Compound & Space group & System & Functional & Remark & Result \\
\hline
neutral Si–O bond hydrolysis in Si(OSiH3)F2–OSiH3 (SiO2 cluster model) in water & - & 3 further explicit waters, in pure water, associative path & ωB97M-V/C-PCM//B3LYP-D4 & this method missed its lab check; the change with temperature is unreliable & log10 of the Eyring rate per bond in s⁻¹ (80 °C, in pure water) 4.1; log10 of the Eyring rate per bond in s⁻¹ (160 °C, in pure water) 3.9 \\
oxygen vacancy near the Al2O3/GaN(0001) interface & - & 3.2 Å into the amorphous Al2O3 from interface 2, the N face, (000-1), of GaN against Al2O3, at a site bonded to 3 Al, Fermi level at the VBM of GaN, against O2 molecules & DFT-r2SCAN & one site in one model; not checked against measurements & formation energy (charge +1) 4.17 eV; formation energy (charge 0) 6.78 eV \\
aqueous conversion of [RuF5(H2O)]²⁻ (octahedral, doublet) to [RuF5]²⁻ (square pyramidal, quartet) & - & balanced by liquid water & ωB97M-V/SMD//B3LYP-D4 with no outer waters & not checked against measurements & standard Gibbs energy change at 25 °C 51.9 kJ/mol \\
HfCl4 adsorbed on fluorinated rutile TiO2(110), with 5.2 terminal F and 5.2 bridging F per nm² & - & coverage 0.87 per nm², intact & r²SCAN+rVV10 & not checked against measurements; depends on the slab's thickness; the surface is metastable, as it has a lower form & adsorption energy (negative if bound) -0.72 eV \\
bare W(110) slab & - & reaction RuCpEt(CO)2 → Ru(C5H5)Et(CO)* + CO* (RuCpEt(CO)2 = dicarbonyl(cyclopentadienyl)(ethyl)ruthenium), 1.13 nm² cell & rev-vdW-DF2//r²SCAN+rVV10 & r2SCAN+rVV10 missed its lab check on barriers; a higher saddle may lie on the way; an unconfirmed saddle & activation barrier (from the adsorbed state) 0.21 eV; transition-state energy (relative to the separated reactants) -3.69 eV \\
C & Fd-3m & interstitial Au, in the lowest form on its migration path & DFT-PBEsol & the same calculation in r2SCAN missed its lab check & lowest principal value of the elastic dipole (positive if it expands the crystal) (charge -1, Fermi level at the valence band top) 55.7 eV; middle principal value of the elastic dipole (positive if it expands the crystal) (charge -1, Fermi level at the valence band top) 62.0 eV; highest principal value of the elastic dipole (positive if it expands the crystal) (charge -1, Fermi level at the valence band top) 96.8 eV \\
α-quartz SiO2 & P3221 & interstitial O next to interstitial O, charge 0, spin 1, about C1 symmetry, nucleus: O with 1 O at 1.20 Å, part of the defect and with the most spin & DFT-HSE06 & - & principal ¹⁷O hyperfine value (smallest in size) 59.5 MHz; principal ¹⁷O hyperfine value (middle in size) -77.8 MHz; principal ¹⁷O hyperfine value (largest in size) -86.5 MHz; core-polarization part of the isotropic ¹⁷O hyperfine coupling 76.4 MHz \\
gas-phase dissociative electron attachment e⁻ + SnMeF3 → SnF3⁻ + CH3 & - & - & ωB97M-V//ωB97X-D3(BJ) & not checked against measurements & thermochemical threshold energy at 0 K -1.09 eV \\